{"compound": "Sc2In2Al3N7", "space_group": "Cm, #8", "method": "r2SCAN", "remark": "doubtful", "hole conductivity effective mass (directional harmonic mean) [m₀]": 1.102}
{"compound": "Mg2SnSiAs4", "space_group": "I-4", "method": "MACE-MPA-0 (machine-learned potential)", "elastic constant C44 [GPa]": 29.83, "VRH Poisson's ratio": 0.347, "longitudinal sound velocity v_l (polycrystalline) [km s⁻¹]": 4.868, "aggregate shear-wave velocity V_S [km s⁻¹]": 2.353, "Debye temperature derived from elastic moduli [K]": 265.4}
{"compound": "Y3CuPd3Ga4", "space_group": "Imm2, #44", "method": "r2SCAN", "DOS near E_F (about ±0.4 eV) [states/eV per atom]": 0.587, "mixing energy relative to Y3Pd4Ga4 and Y3Cu4Ga4 in the Immm structure [meV per atom]": 7.208}
{"compound": "Mg3Al13", "space_group": "Amm2, #38", "method": "LDA", "DOS near E_F (about ±0.4 eV) [states/eV per atom]": 0.360}
{"compound": "Cs4HCl2Br", "space_group": "P2/m, #10", "system": "Ba_Cs center (next to 2 Br, 3 Cl and 1 H), 1 of 16 replaced", "method": "vdW-DF", "remark": "doubtful: it includes the strain energy of another functional's geometry", "ΔE_sub [eV]": 1.23}
{"compound": "Ba8V7O22", "space_group": "R-3m, #166", "method": "PBEsol", "remark": "doubtful: the average over energy may be far from the value at the Fermi level itself, and can even change the other way", "DOS near E_F (about ±0.4 eV) [states/eV per atom]": 0.341}
{"compound": "(11-20) AgCu6 surface", "space_group": "R-3, #148", "system": "slab thickness = 10.2 Å", "method": "HSE06", "DOS near E_F (about ±0.2 eV) [states/eV per atom]": 0.244}
{"compound": "Cu3AgCd2Ge2S4Se4", "space_group": "C2", "method": "TASK", "hole conductivity effective mass (directional harmonic mean) [m₀]": 0.436}
{"compound": "AuAg3In8", "space_group": "Pm-3m, #221", "method": "r2SCAN", "DOS near E_F (about ±0.4 eV) [states/eV per atom]": 0.341}
{"compound": "ordered Mg0.5Zn0.25Cd0.25S0.75Se0.25", "space_group": "P4/mmm, #123", "method": "WC", "DOS near E_F (about ±0.4 eV) [states/eV per atom]": 0.092}
{"compound": "PtAgCu6", "space_group": "P4/mmm, #123", "system": "Li_Ag center, 1 of 4 replaced", "method": "r2SCAN", "DOS near E_F (about ±0.4 eV) [states/eV per atom]": 0.275}
{"compound": "PbI2 (lead iodide)", "system": "Sn_Pb center in a sheet, 1 of 12 replaced", "method": "PBEsol", "theoretical largest energy gap near the Fermi level [eV]": 2.150, "theoretical energy separation between the highest filled and lowest empty states [eV]": 2.150}